First-principles data

thallium zinc fluoride Tl$_{2}$Zn$_{3}$F$_{8}$ (space group R$\bar{3}$m), (0001) slab / r2SCAN+rVV10 / ionization energy 6.26 eV
rubidium mercury selenide Rb$_{2}$HgSe$_{2}$ (space group Ibam), (010) slab / r2SCAN+rVV10 / ionization energy 3.82 eV
calcium manganese oxide Ca$_{4}$MnO$_{5}$ (space group I4/m), (001) slab / r2SCAN+U / ionization energy 3.40 eV
As$_{2}$O$_{7}$SrZn (space group P2$_{1}$/c), (10$\bar{4}$) slab / r2SCAN meta-GGA / ionization energy 7.54 eV